formula; symmetry; case; method; remark; result
amorphous InGaZnO4 of low density (5.24 g/cm³); -; "O atom (neighbours In at 2.09 Å (which has 4 O), Zn at 2.13 Å (5 O), In at 2.14 Å (4 O), Zn at 2.15 Å (4 O); 3.6 Å from the defect) at an O vacancy (charge +1; the missing O was bonded to 1 In, 1 Ga and 1 Zn; nearest metals In at 1.8 Å, Zn at 2.1 Å, Ga at 2.8 Å, In at 3.0 Å and Ga at 3.3 Å)"; DFT-r2SCAN; "a learned potential made the glass; this form is never the stable one in HSE06"; "s-channel spin population in the atom's projector augmented-wave sphere 0.006 electrons; l = 1 projected spin population in the atom's PAW augmentation sphere 0.052 electrons"
trigonal Nb2N; P-31m, trigonal; interstitial H diffusion; PBEsol on rescaled r2SCAN geometries; "not checked against measurements; reaching this path from the most stable site may cost more"; "migration barrier for 3D diffusion without ZPE correction 1.04 eV; migration energy Em for three-dimensional diffusion including r2SCAN ZPE 1.11 eV"